DFT results

Q: What does TASK give for an O vacancy near the interface of amorphous HfO2 on amorphous In2O3 (5.4 Å into the amorphous HfO2 from interface 1, at a site bonded to 2 Hf) (remark: one site in one model; shallow levels aren't counted; a nearby site is lower; a lower state of another sort isn't counted; a lower structure may be missing)?
A: The thermodynamically stable charge state for all Fermi levels in the gap of amorphous In2O3 is 2 e.